{"formula": "CuPtSbO6", "sg": "C2/c, #15", "xc": "r2SCAN+U", "electrons per atom (filled shells, Cu 3d)": 9.2, "band centre from the valence band top (filled shells, Cu 3d) [eV]": -3.70, "electrons per atom (filled shells, Pt 5d)": 7.4, "band centre from the valence band top (filled shells, Pt 5d) [eV]": -4.17, "electrons per atom (filled shells, Sb 5s)": 0.7, "band centre from the valence band top (filled shells, Sb 5s) [eV]": -8.36}
{"formula": "Sc2Ir5GaB2", "sg": "P4/mbm, #127", "xc": "DFT (r2SCAN)", "states at the Fermi level per eV per atom of its element (Sc 3d)": 0.074, "states at the Fermi level per eV per atom of its element (Ir 5d)": 0.14, "states at the Fermi level per eV per atom of its element (Ga 4s)": 0.004, "states at the Fermi level per eV per atom of its element (Ga 4p)": 0.025, "states at the Fermi level per eV per atom of its element (B 2p)": 0.056}
{"formula": "Na3CoCr3O8", "sg": "R-3m, #166", "xc": "r2SCAN+U", "nearest neighbours (Co–O) [Å]": 1.91, "nearest neighbours (Cr–O) [Å]": 2.00, "nearest neighbours (Na–O) [Å]": 2.34}
{"formula": "LaRh2Ga", "sg": "Pmmn, #59", "xc": "DFT (r2SCAN)", "width of hyperbolic range [eV]": 0.00, "mean interband ε2 from 800 to 2500 nm": 29}
{"formula": "Ta3Fe", "sg": "P4/mmm, #123", "xc": "DFT (r2SCAN)", "electrons per atom (filled shells, Ta 5d)": 4.0, "band centre from the Fermi level (filled shells, Ta 5d) [eV]": -2.22, "electrons per atom (filled shells, Fe 3d)": 6.8, "band centre from the Fermi level (filled shells, Fe 3d) [eV]": -2.16}
{"formula": "K(O2)4", "sg": "P1, #1", "xc": "r2SCAN+rVV10", "mean electron effective mass [electron masses]": 3.70}
{"formula": "K2CdP2O7", "sg": "C2/c, #15", "xc": "r2SCAN with spin–orbit coupling", "valence spin splitting [meV]": 0.00, "valence spin splitting coefficient α [eV Å]": 0.00, "conduction spin splitting [meV]": 0.00, "conduction spin splitting coefficient α [eV Å]": 0.00}
{"formula": "In5Sb", "sg": "P-62m, #189", "xc": "DFT (r2SCAN)", "colour CIELAB (L*)": 95, "colour CIELAB (a*)": -1, "colour CIELAB (b*)": 0.00, "colour CIELAB (C*)": 1}
{"formula": "CaGaAlS4", "sg": "Cmcm", "xc": "DFT (r2SCAN)", "shear modulus [GPa]": 19.4, "Young's modulus [GPa]": 52.5, "Poisson ratio": 0.35, "density [g/cm³]": 2.76, "hydrostatic bulk modulus [GPa]": 59.6, "universal anisotropy index": 4.7}
{"formula": "HfRhCuIn", "sg": "F-43m, #216", "xc": "DFT (r2SCAN)", "interband ε2 (3 eV)": 15, "interband ε2 (5 eV)": 14}
{"formula": "TiTaAlC", "sg": "P63mc", "xc": "DFT (r2SCAN)", "remark": "metallic, and in good metals electrons carry most of the heat", "electronic thermal conductivity by Wiedemann Franz at 300 K [W/(m K)]": 47, "bulk over shear modulus": 1.33, "longitudinal sound speed [km/s]": 6.70, "transverse sound speed [km/s]": 4.11, "mean sound speed [km/s]": 4.53, "Debye temperature [K]": 560, "minimum lattice thermal conductivity [W/(m K)]": 1.4}
{"formula": "Hf3TaNi2", "sg": "Fmm2, #42", "xc": "DFT (r2SCAN)", "interband ε2 (0.5 eV)": 127, "interband ε2 (0.75 eV)": 91, "interband ε2 (1 eV)": 54, "interband ε2 (1.25 eV)": 44, "interband ε2 (1.5 eV)": 35, "interband ε2 (2 eV)": 23}
{"formula": "Ca3Be2TiSi2As6O20", "sg": "P-3c1, #165", "xc": "DFT (r2SCAN)", "elastic constant (C11) [GPa]": 139, "elastic constant (C12) [GPa]": 25.3, "elastic constant (C13) [GPa]": 41.8, "elastic constant (C33) [GPa]": 101, "elastic constant (C44) [GPa]": 29.8, "elastic constant (C14) [GPa]": 3.6}
{"formula": "ZrNbSe4", "sg": "P2/m, #10", "xc": "r2SCAN+rVV10", "wavelength (dip in reflectance) [nm]": 430, "reflectance (dip in reflectance) [%]": 23}
{"formula": "FeSnSbO6", "sg": "P42nm", "xc": "r2SCAN+U", "net magnetic moment [μB per atom]": 0.0}
{"formula": "TaP3", "sg": "Imm2, #44", "xc": "DFT (r2SCAN)", "electrons per atom (filled shells, Ta 5d)": 4.1, "band centre from the Fermi level (filled shells, Ta 5d) [eV]": -3.33, "electrons per atom (filled shells, P 3p)": 3.4, "band centre from the Fermi level (filled shells, P 3p) [eV]": -4.30}
{"formula": "SrAg3In", "sg": "Imma, #74", "xc": "DFT (r2SCAN)", "resistivity times mean free path along worst axis [×10⁻¹⁶ Ω m²]": 15.8}
{"formula": "TaPd2Au", "sg": "Pmmm, #47", "xc": "DFT (r2SCAN)", "formation energy [eV per atom]": -0.3}
{"formula": "WMo3Se2S6", "sg": "P-6m2, #187", "xc": "r2SCAN+rVV10", "mean Bader charge (W) [e]": 1.47, "mean Bader charge (Mo) [e]": 1.22, "mean Bader charge (Se) [e]": -0.50, "mean Bader charge (S) [e]": -0.69}
{"formula": "La2ScPd3Sn4", "sg": "P-4m2, #115", "xc": "DFT (r2SCAN)", "mean Bader basin volume (La) [Å³]": 23.9, "mean Bader basin volume (Sc) [Å³]": 12.6, "mean Bader basin volume (Pd) [Å³]": 24.2, "mean Bader basin volume (Sn) [Å³]": 26.1}
{"formula": "Pb2(CN2)Br2", "sg": "C2/m, #12", "xc": "r2SCAN+rVV10", "mean electron effective mass [electron masses]": 0.61}
{"formula": "Ti3NiBi", "sg": "P21/m, #11", "xc": "DFT (r2SCAN)", "states at Fermi level with spin-orbit coupling [per eV per atom]": 0.56}
{"formula": "Sr6Ag2Al", "sg": "Fmmm", "xc": "DFT (r2SCAN)", "electrons per atom (filled shells, Ag 4d)": 9.9, "band centre from the Fermi level (filled shells, Ag 4d) [eV]": -4.82, "electrons per atom (filled shells, Al 3p)": 3.4, "band centre from the Fermi level (filled shells, Al 3p) [eV]": -0.93}
{"formula": "SrInTaO5", "sg": "C2/c, #15", "xc": "DFT (r2SCAN)", "electrons per atom (filled shells, O 2p)": 5.0, "band centre from the valence band top (filled shells, O 2p) [eV]": -2.01}